Computed values

PBEsol predicts that CdPbTi2 (Pmmm) (-1.5% biaxial strain in the (001) plane) has a theoretical energy gap of 0.00 eV.

PW91 predicts that Cr2MgSe4 (Fd-3m) (remark: doubtful: it includes the strain energy of another functional's geometry) has an E_form of -0.82 eV atom⁻¹.